Calculated properties

We ran r2SCAN and r2SCAN+rVV10 on orthorhombic YTeO6N [Cmce, no. 64] and found that its largest ω_LO among the polar modes is 1562 1/cm.